Q: What does r²SCAN+rVV10 give for TiNd3Sb5 (#193)?
A: The formation energy is -1.1 eV/atom.

Task: estimate the r²SCAN result for FrAmO2(NO3)3 (R-3c).
Answer: formation energy -1.1 eV/atom

Q: What does r²SCAN give for ZnAuCuMn (#216)?
A: The formation energy is -0.2 eV/atom.

Q: What does r²SCAN give for ScRuRhSb (F-43m)?
A: The formation energy is -0.7 eV/atom.

Task: estimate the r²SCAN result for Sr2N2I (C2/c).
Answer: formation energy -1.1 eV/atom

Task: estimate the r²SCAN result for Ir2CaP (#141).
Answer: formation energy -0.9 eV/atom

Task: estimate the r²SCAN+U+rVV10 result for WBr2Cl2 (C2/m).
Answer: formation energy -0.8 eV/atom

Q: What does r²SCAN+U give for KTl2Ni2F7 (I4/mmm)?
A: The formation energy is -2.3 eV/atom.

Task: estimate the r²SCAN+rVV10 result for Rb5CsBr6 (#12).
Answer: formation energy -2.0 eV/atom

Task: estimate the r²SCAN result for Ir9Zr2Mg (#123).
Answer: formation energy -0.6 eV/atom

Task: estimate the r²SCAN result for InNb2Ti (#123).
Answer: formation energy -0.1 eV/atom

Task: estimate the r²SCAN result for FeLi4H6 (#167).
Answer: formation energy -0.4 eV/atom

Task: estimate the r²SCAN result for Mg16AgAl12 (Cm).
Answer: formation energy 0.0 eV/atom

Task: estimate the r²SCAN+rVV10 result for TaMnS4 (#10).
Answer: formation energy -1.0 eV/atom

Task: estimate the r²SCAN result for Na2ClF (#129).
Answer: formation energy -2.5 eV/atom

Q: What does r²SCAN give for Zr2Ru5AlB2 (P4/mbm)?
A: The formation energy is -0.7 eV/atom.